Simulation summary

crystal  symmetry  case  functional  V/N [A^3/atom]
PbSnSSe  R3m, no. 160  at p = 1 GPa  r2SCAN meta-GGA  26.3